compound	space group	method	result
InZnMg6	P-6m2, no. 187	r2SCAN	mean Bader basin volume (Mg) 10.1 Å³; mean Bader basin volume (Zn) 49.4 Å³; mean Bader basin volume (In) 56.3 Å³
SnMnCa2Cl8	P2/m, no. 10	r²SCAN+U+rVV10	mean Bader basin volume (Ca) 13.2 Å³; mean Bader basin volume (Mn) 11.5 Å³; mean Bader basin volume (Sn) 22.4 Å³; mean Bader basin volume (Cl) 32.2 Å³
CsK2TlI4	P2/m	r²SCAN+rVV10	mean Bader basin volume (Cs) 40.0 Å³; mean Bader basin volume (K) 23.3 Å³; mean Bader basin volume (Tl) 36.3 Å³; mean Bader basin volume (I) 60.4 Å³
Pb2Cu2Cl7	C2/m	r²SCAN+U+rVV10	mean Bader basin volume (Pb) 25.9 Å³; mean Bader basin volume (Cu) 13.4 Å³; mean Bader basin volume (Cl) 30.5 Å³
Sr2CoGaN	P4/mmm	r2SCAN	mean Bader basin volume (Sr) 19.4 Å³; mean Bader basin volume (Co) 19.4 Å³; mean Bader basin volume (Ga) 35.2 Å³; mean Bader basin volume (N) 15.2 Å³
Y6Ge3SeS2	C2/m, no. 12	r2SCAN	mean Bader basin volume (Y) 15.9 Å³; mean Bader basin volume (Ge) 33.9 Å³; mean Bader basin volume (Se) 32.4 Å³; mean Bader basin volume (S) 29.9 Å³
V3O2Te4	C2/m, no. 12	r²SCAN+rVV10	mean Bader basin volume (V) 10.5 Å³; mean Bader basin volume (O) 15.2 Å³; mean Bader basin volume (Te) 37.3 Å³
NpFe2CaO6	P1, no. 1	r²SCAN+U	mean Bader basin volume (Ca) 11.6 Å³; mean Bader basin volume (Fe) 10.0 Å³; mean Bader basin volume (Np) 14.3 Å³; mean Bader basin volume (O) 13.6 Å³